Crystal	Case	Method	Remark	Shortest nonbonded distance from adsorbate N to surface Si [Å]
atomic N adsorbed on α-quartz SiO2(0001) with 9.7 geminal silanols per nm²	coverage of 0.70 nm⁻²	r2SCAN+rVV10	at best metastable, as a reacted form is lower in r2SCAN+rVV10	3.46